Within B2GP-PLYP-D3(BJ)//ωB97X-D3(BJ), the gas-phase dissociative ionization e⁻ + Si(NMe2)(OH) → Si(NMe2) + OH⁺ + 2 e⁻ (remark: not checked against measurements) is found to have a thermochemical threshold Eth(0 K) of 18.02 eV.

wurtzite AlN with Sc on 25% of the cation sites ((0001) film at -3% biaxial strain, one quasi-random Al36Sc12N48 cell) was studied in DFT (LDA) (remark: the same calculation in r2SCAN+rVV10 missed its lab check), where its electronic dielectric constant in the basal plane equals 5.13 and its out-of-plane optical dielectric constant (parallel to c) equals 5.36.

Reacted SiH2Cl2 (split into ClH2Si (on Ga and N) and Cl (on Ga)) on bare GaN(10-10) surface (adsorbate coverage of 1.01 per nm²) was studied in r2SCAN on r2SCAN+rVV10 geometries (remark: other products may be lower), where its vacuum level (VL) shift due to the adsorbate, referenced to the adsorbate-free surface equals 0.16 eV.

An In atom (bonded to 5 O; 2.87 Å from the defect) at interstitial H (charge -1; as H on metal; nearest metals Ga at 1.8 Å, In at 1.8 Å, In at 2.9 Å, Ga at 3.0 Å and Ga at 3.3 Å) in amorphous In-Ga-O with In:Ga = 2:1 was studied in DFT-r2SCAN (remark: not checked against measurements; a learned potential made the glass; usually not the lowest form at this charge; without the cell's charged background, about 0.2 eV higher per unit of positive charge; with the core hole its sign may differ), where its In 1s BE shift (initial state only) vs. mean In BE of the defect-free film equals -0.13 eV and its initial-state chemical shift of the In 1s XPS binding energy from the same atom's defect-free value equals -0.01 eV.

Within HSE06 on r2SCAN geometries, C substituting for In at the P core of a 30° Shockley partial in indium monophosphide (InP) (#216) (Burgers vector 1/6⟨112⟩, line along ⟨110⟩, glide plane (111), core structure: glide set, with its core atoms paired along the line, one defect per 16.7 Å of line) (remark: not checked against measurements) is found to have a stable q (core site, EF − EV = Eg/2) of 0.00 e, a ground-state charge of the defect in bulk material away from the dislocation, EF at the middle of the band gap of 1 e, a charge transition level ε(0/-1) at the dislocation core, relative to the bulk VBM of 0.93 eV, an ε(+1/0) − E_VBM in the bulk of 1.07 eV and an ε(0/-1) − E_VBM in the bulk of 1.28 eV.

a regular In-O bond near the interface of amorphous Al2O3 on amorphous InGaZnO4 (2.0 Å into the amorphous InGaZnO4 from interface 1, total charge 0, reaction: In-O + NH3 → In-NH2 + H-O) was studied in DFT-r2SCAN (remark: one path at one site in one model; the bonds that change differ from those named; an end point may not be fully relaxed; the path dips below its end; not checked against measurements), where its relative energy of the final state (zero: separated neutral site and NH3 gas molecule) equals 0.38 eV.

An O atom (bonded to 2 Ga; 3.91 Å from the defect) at interstitial H (charge +1; as a hydroxyl; nearest metals Ga at 2.4 Å, Zn at 2.5 Å, Zn at 2.5 Å, Zn at 2.6 Å and Zn at 2.8 Å) in amorphous Ga-Zn-O with Ga:Zn = 1:2 was studied in DFT-r2SCAN (remark: not checked against measurements; a learned potential made the glass; includes a lasting rearrangement of the glass; without the cell's charged background, about 0.2 eV higher per unit of positive charge; with the core hole its sign may differ), where its O 1s BE shift (initial state only) vs. mean O BE of the defect-free film equals -0.92 eV and its initial-state chemical shift of the O 1s XPS binding energy from the same atom's defect-free value equals -0.03 eV.

Within HSE06 ΔSCF on r2SCAN geometries, a Zn atom (neighbours O at 1.93, 1.97, 2.04 and 2.04 Å; nearest metal Zn at 2.97 Å; 3.81 Å from the defect) at an O vacancy (charge +2; the missing O was bonded to 2 Ga and 1 Zn; nearest metals Zn at 2.1 Å, Ga at 2.3 Å, Ga at 2.8 Å, Zn at 3.1 Å and In at 3.1 Å) in a-InGaZnO (In:Ga:Zn = 2:1:2) (remark: not checked against measurements; a learned potential made the glass; without the cell's charged background, about 0.2 eV higher per unit of positive charge) is found to have a Zn 2p core-level binding energy shift relative to the Zn average in the defect-free film of -0.17 eV.

A Hf atom (bonded to 4 O) of gaseous tetrakis(tert-butoxo)hafnium (Hf(OtBu)4) (isolated molecule) was studied in HSE06 ΔSCF on r2SCAN+rVV10 geometries (remark: its lab check passed, but lacked some of these elements; less sure for a transition metal in a compound), where its Hf 4f7/2 core-level shift with respect to Hf bound to 4 Cl atoms in gaseous HfCl4 equals -3.18 eV.

The reaction O-H* + Ru(tmm)(CO)3 → O-Ru(CO)3(tmm·H)* (Ru(tmm)(CO)3 = tricarbonyl(trimethylenemethane)ruthenium) at a full inhibitor layer of ethanol (bound by EtOH + OH* → C2H5O* + H2O; 4.7 per nm²), less one molecule per cell, on amorphous Ta2O5 with 4.7 OH per nm² (1.27 nm² cell, gas at 10 Pa) was studied in transition-state theory on HSE06-D3(BJ)//r2SCAN+rVV10 (remark: not checked against measurements; one patch of a glass that a learned potential made; the slab has a lower form; with estimated vibrations), where its Arrhenius Ea of the reaction from the adsorbed state at 250 °C equals 1.29 eV, its log k (base 10, k in s⁻¹) for the surface reaction from the adsorbed state at 250 °C equals -0.2, its lg(k_rev/s⁻¹), T = 250 °C equals 0.5 and its log10 of the one-way (forward) rate per site in s⁻¹ at 250 °C, with no reverse reaction equals -7.8.

Within HSE06 on r2SCAN geometries, a Ga atom (bonded to 4 O; 3.52 Å from the defect) at interstitial H (charge +1; as a hydroxyl; nearest metals Zn at 2.5 Å, Ga at 2.5 Å, In at 2.6 Å, In at 3.4 Å and In at 3.4 Å) in am-InGaZnO4 (remark: such values missed their lab check; a learned potential made the glass) is found to have a gallium-71 quadrupolar coupling C_Q of -11.9 MHz.

Within PBE0-D3(BJ)//ωB97X-D3(BJ), the gas-phase EI fragmentation pathway GeH3(NH2) + e⁻ → GeH2(NH2) + H⁺ + 2e⁻ (remark: not checked against measurements) is found to have a thermochemical threshold Eth(0 K) of 16.92 eV.

A C atom (bonded to 2 H and 2 C) of intact adsorbed (2,4-dimethylpentadienyl)(ethylcyclopentadienyl)ruthenium on bare RuAl(110) surface (adsorbate coverage of 1.00 per nm²) was studied in PBEsol ΔSCF on r2SCAN+rVV10 geometries (remark: not checked against measurements; partly dissociated, with a bond stretched by over 18%), where its core-level C 1s binding-energy shift (relative to C bonded to 2 H and 2 C in gaseous Ru(EtCp)(dmpd), after adding the adsorbate-free surface's work function) equals -0.87 eV.

a free-standing (010) film of 6 cation layers cut from antipolar orthorhombic (Pbca) ZrO2 (indexed on a 10.1 × 5.3 × 5.1 Å cell, in-plane lattice relaxed, with areas as cut, bare) was studied in r2SCAN on r2SCAN+rVV10 geometries (remark: not checked against measurements), where its surface energy (mean of both faces) equals 1.67 J m⁻², its excess energy over the monoclinic bulk crystal (space group P21/c) equals 483.7 meV per cation, its total energy of the corresponding bulk phase relative to the bulk m-phase (P21/c) equals 39.8 meV per cation and its abs(E_vac(top face) − E_vac(bottom face)) equals 0.00 eV.

Within ωB97M-V//ωB97X-D3(BJ), gaseous In(NHMe) (name: (methylamido)indium) (remark: not checked against measurements; more diffuse functions might bind the anion more) is found to have an electron affinity (adiabatic) of 0.06 eV and a vertical detachment energy (VDE) of the anion of 0.06 eV.

Within rev-vdW-DF2//r2SCAN+rVV10, O3 adsorbed on a freestanding MoS2 monolayer with one S vacancy per 16 top-layer S sites (adsorbed as the whole molecule, 0.72 per square nanometre) (remark: not checked against measurements; at best metastable, as a reacted form is lower in r2SCAN+rVV10) is found to have an electronic adsorption energy ΔE_ads, exothermic negative of -2.09 eV.

Within transition-state theory on ωB97M-V//PBE0-D3(BJ), the gas-phase reaction Si(NMe2)(OMe)3 → SiH(OMe)3 + MeN=CH2 (remark: not checked against measurements; a structure keeps a stray imaginary mode) is found to have a decadic logarithm of k∞ in s⁻¹ at a temperature of 200 °C of -24.1, a decadic logarithm of k∞ in s⁻¹ at a temperature of 300 °C of -17.7 and a decadic logarithm of k∞ in s⁻¹ at a temperature of 400 °C of -13.1.

Within ωB97M-V without VV10//ωB97X-D3(BJ), gaseous RhF(CO)3 (name: tricarbonylfluororhodium) (remark: not checked against measurements) is found to have a static electronic polarizability (αxx + αyy + αzz)/3 of 11.5 Å3.

Within ωB97M-V//ωB97X-D3(BJ), the gas-phase dissociation YHEt2⁺ (rearranged) → YEt2⁺ + H (remark: not checked against measurements) is found to have a D(0 K) of 0.97 eV.

Within optB88-vdW//rev-vdW-DF2, the bond scission of adsorbed SiH3CH3 that gives CH3* and SiH3* on the Si-terminated (111) surface of CoSi2 (remark: the same calculation in rev-vdW-DF2 missed its lab check) is found to have an activation barrier relative to the adsorbed reactant of 1.80 eV and an Ea,app (from the gas-phase reactant) of 1.46 eV.

the aqueous cleavage of the Si-O bond of C6H18O3Si3 (SMILES C[Si]1(C)O[Si](C)(C)[O:2][Si:1](C)(C)O1, between its mapped atoms) by OH⁻ (3 additional explicit H₂O, etchant at 1 mol L⁻¹, associative reaction path) was studied in r2SCAN-D4/SMD//B3LYP-D4 (remark: this method missed its lab check), where its Gibbs free energy of the reactant complex relative to the separated reactants at 25 °C equals 39.2 kJ mol⁻¹, its Gibbs energy of activation Δ‡G for TS1 measured from the isolated reactants (formation of the Si-O bond, 25 °C) equals 64.0 kJ mol⁻¹, its Gibbs free energy of the intermediate (adduct) relative to the separated reactants at 25 °C equals 58.1 kJ mol⁻¹, its Gibbs free energy of TS2 (Si–O bond cleavage) relative to the separated reactants at 25 °C equals 67.7 kJ mol⁻¹ and its free energy of the product complex with respect to the isolated reactants at 25 °C equals -4.4 kJ mol⁻¹.

Within RPBE-D3//r2SCAN+rVV10, atomic Cl adsorbed on bare Ge(111), with adatoms and rest atoms (2×2) (0.60 adsorbates per nm²) (remark: the same calculation in r2SCAN+rVV10 missed its lab check; the gap nearly closes, so it's sensitive to the cell and method) is found to have an electronic adsorption energy ΔE_ads, exothermic negative of -3.10 eV and an adsorption energy using one-half the total energy of free Cl2 as the zero of -1.80 eV.

Within rev-vdW-DF2//r2SCAN+rVV10, the etch step *WO2 + *F → WO2F(g) (the W is an adatom, and takes F from the terrace) on W(110) with 3.5×10¹⁴ F/cm² on its terrace (lateral cell area of 1.13 nm²) (remark: not checked against measurements) is found to have a ΔEr for forming the adsorbed products, before they desorb of -0.21 eV.

Within ωB97M-V//ωB97X-D3(BJ), the gas-phase dissociative ionization e⁻ + RhCp(C2Me2)(CO) → Rh(C2Me2)(CO)⁺ + Cp + 2 e⁻ (C2Me2: 2-butyne) (remark: not checked against measurements) is found to have a thermochemical threshold Eth(0 K) of 10.14 eV.